[DD-PBE0 on HSE06 geometries] BN (space group F-43m), vacancy of B next to interstitial H, charge -1, spin 1/2, about Cs symmetry: total spin-up minus spin-down population of the B atoms = -0.01 electrons, total spin-up minus spin-down population of the H atoms = 0.01 electrons, total spin-up minus spin-down population of the N atoms = 1.00 electrons